DFT results

When a surface O atom (bonded to 2 Ti, and to Ti of the adsorbate; 0.8 Å below the adsorbate-free surface's top heavy atom) beside intact adsorbed TiCl4 on hydroxylated anatase TiO2(001), with 4.7 terminal OH per nm² (coverage 0.78 per nm²) is calculated with r2SCAN on r2SCAN+rVV10 geometries (remark: the real surface's full reconstruction is left out; a bond of the surface opens), the Bader charge of O (ground state) is -1.13 e and the Bader charge of O (with the core hole, counting its charge) is -0.73 e. When the short-circuited Mo(110)/Pca2_1-ZrO$_{2}$(001)/Mo(110) heterostructure (8 cation planes thick, bcc Mo strained to fit the film, abrupt single-domain model, polarization counted from cubic fluorite, with 1/2 O added for each outermost cation at its top interface, polarized toward the top interface) is calculated with TASK on r2SCAN+rVV10 geometries (remark: not checked against measurements), the shift of the top interface's electron barrier from the stoichiometric interface's is -0.01 eV. When interstitial Co in diamond-cubic Ge [Fd-3m] (charge +1, 2 unpaired electrons) is calculated with HSE06, the distance from Co to Ge (the 3 nearest Ge) is 2.53 Å, the stretching force constant between Co and Ge (the 3 nearest Ge) is 2.3 eV/Å², the distance from Co to Ge (the 4th nearest Ge) is 2.54 Å, the stretching force constant between Co and Ge (the 4th nearest Ge) is 2.3 eV/Å², the distance from Co to Ge (the 5th to 10th nearest Ge) is 2.86 Å and the stretching force constant between Co and Ge (the 5th to 10th nearest Ge) is 1.0 eV/Å². When O interstitial near the amorphous Al$_{2}$O$_{3}$/amorphous InGaZn$_{4}$O$_{7}$ interface (amorphous Al$_{2}$O$_{3}$ layer, 4.4 Å away from interface 1, bonded to 3 aluminum atom(s) when the charge is +2 and 4 when it is -2) is calculated with HISS (remark: one site in one model; the defect moves or rebonds away from this site; its depth differs with its charge; the same calculation in HSE06 missed its lab check), the effective correlation energy U (charge 0) is 1.71 eV. When a Ni interstitial defect in gallium(III) nitride (GaN) (direction-averaged, at a neutral defect density of 1e20 cm^-3) is calculated with PBEsol (partly with r2SCAN force constants) + T-matrix and Boltzmann transport (remark: the same calculation in r2SCAN missed its lab check; rough, as an atom is too loosely held to be harmonic), the reduction of the lattice thermal conductivity at 300 K is 68 % and the added thermal resistivity at 300 K is 9.3 m K/kW. We ran HSE06 on the vacancy–S complex (Va$_{\mathrm{Al}}$–S$_{\mathrm{N}}$) in aluminium nitride (AlN) (energetically preferred configuration in each charge state) (remark: not checked against measurements) and found that its transition level above the valence band top at a hydrostatic volume change of -1.5% (0/-1) is 2.054 eV, its transition level above the valence band top at a hydrostatic volume change of +1.5% (0/-1) is 2.044 eV, its transition level above the valence band top at -2% biaxial strain in the (001) plane (0/-1) is 2.335 eV, its transition level above the valence band top at +2% biaxial strain in the (001) plane (0/-1) is 1.766 eV, its transition level above the valence band top at -1% strain under uniaxial stress along [100] in the most favourable orientation (0/-1) is 2.088 eV and its transition level above the valence band top at +1% strain under uniaxial stress along [100] in the most favourable orientation (0/-1) is 2.006 eV. When outward S migration at the Al-terminated (110) surface of TiAl in its γ phase (indices of the four-atom cell, 1.5 S atoms/nm², from its most stable site up to 2.15 Å deep to that on the surface) is calculated with r2SCAN+rVV10 + harmonic transition-state theory on rescaled rev-vdW-DF2 geometries and vibrations (remark: not checked against measurements; the slab may have a lower magnetic state; metastable, as a structure with a displaced host atom lies lower; the saddle leads to a state with a displaced host atom), the log10 of the rate constant in s⁻¹ (200 °C) is 2.7, the log10 of the rate constant in s⁻¹ (300 °C) is 4.6 and the log10 of the rate constant in s⁻¹ (400 °C) is 5.9. We ran r2SCAN+rVV10 on a surface Ir atom (bonded to 9 Ir, and to N of the adsorbate; 0.1 Å above the adsorbate-free surface's top heavy atom) beside intact adsorbed MeNH2 on adsorbate-free Ir(111) (coverage 0.98 × 10¹⁴ cm⁻²) and found that its shortest bond length Ir-Ir is 2.72 Å, its longest bond length Ir-Ir is 2.74 Å and its bond length Ir-N (to the adsorbate) is 2.15 Å. When a C atom (in C8H21N2Sn; bonded to 3 H and C; one of 3 alike) of the adsorbed product of the step O-H* + Sn(tBu)(NMe2)3 → O-Sn(tBu)(NMe2)2* + HNMe2 on hydroxylated (0001) surface of wurtzite ZnO with 5.6 bridging OH groups per nm² (coverage 0.92 × 10¹⁴ cm⁻²) is calculated with PBEsol ΔSCF on r2SCAN+rVV10 geometries (remark: not checked against measurements; the slab has an unscreened polarization field; the product may have lower forms), the core-level C 1s binding-energy shift (relative to C bonded to 3 H and C in gaseous Sn(tBu)(NMe2)3) is -1.94 eV. When diffusion of interstitial Cd in dititanium nitride (Ti$_{2}$N) [#136] is calculated with optB86b-vdW on r2SCAN geometries (remark: not checked against measurements), the migration barrier (along [001]) is 0.31 eV, the migration barrier (in all three dimensions) is 2.30 eV and the solution energy at the highest saddle (against bulk Cd) is 6.29 eV. When an O atom (bonded to 2 In and 2 Ga; 3.28 Å from the defect) at interstitial H (charge -1; as a hydroxyl; nearest metals Ga at 2.3 Å, Ga at 2.6 Å, In at 2.6 Å, In at 2.9 Å and Ga at 3.1 Å) in amorphous In-Ga oxide (In:Ga = 1:1) is calculated with HSE06 on r2SCAN geometries (remark: such values missed their lab check; a learned potential made the glass; metals trap two of the electrons, and in HSE06 such forms are almost never as stable as charge +1; includes a lasting rearrangement of the glass), the quadrupole coupling C_Q of ¹⁷O is -3.31 MHz. We ran RPBE//r2SCAN+rVV10 on the reaction O-Mn(C5H5)* + H2O → O-Mn(OH)* + CpH (co-reactant's ligand exchange; following O-H* + MnCp2 → O-Mn(C5H5)* + CpH; the grafted Mn is bonded to one O and one OH of the surface) on α-cristobalite SiO2(101) with 4.9 single silanols per nm² (1.63 nm² cell) (remark: r2SCAN+rVV10 missed its lab check on barriers; a lower path may exist; the reference surface isn't in its lowest form; the reference surface relaxed to a lower form) and found that its activation barrier (from the adsorbed state) is 0.52 eV, its transition-state energy (relative to the separated reactants) is 0.23 eV, its reverse barrier (from the adsorbed products) is 0.56 eV and its overall barrier (largest rise from any state to a later one, desorption included) is 0.52 eV.